crystal, space group, functional, remark, highest phonon wavenumber at q = 0 (without LO–TO splitting) [cm^-1]
ScAuIn, P63/mmc, DFT-PBEsol, without LO-TO splitting, 224
Ga2LaGe2, "P-3m1, #164", PET-OMat-S (machine-learned potential), without LO-TO splitting, 192
HfGeO4, "I41/amd, #141", MACE-MPA-0 (machine-learned potential), without LO-TO splitting, 867
Al3Ti2, "I4/mmm, #139", DFT-PBEsol, without LO-TO splitting, 291
Sn3Ge2Si, "I-4m2, #119", DFT-PBEsol, without LO-TO splitting, 328
LaSeO3F, "P-1, #2", DFT-PBEsol, without LO-TO splitting, 820
Fe4MoV5, "P4/mmm, #123", DFT-PBEsol, without LO-TO splitting, 329
AgZrHf, "P4/mmm, #123", PET-MAD-S 1.6 (machine-learned potential), without LO-TO splitting, 187
W5Ta4Ti, "P4/mmm, #123", DFT-PBEsol, without LO-TO splitting, 278
Y2NiAs2, P63/mmc, DFT-PBEsol, without LO-TO splitting, 262
CuFrF3, "I4/mcm, #140", vdW-DF2, without LO-TO splitting, 502
Sn3RhLa, "I4mm, #107", DFT-PBEsol, without LO-TO splitting, 235
RhZr2Mg, "P4mm, #99", DFT-PBEsol, without LO-TO splitting, 284
Pd3AuCu, C2/c, SevenNet-0 (machine-learned potential), without LO-TO splitting, 179
Pd2Zr3Hf, "P4mm, #99", DFT-PBEsol, without LO-TO splitting, 225
TiZrHfS6, "Cm, #8", rVV10, without LO-TO splitting, 334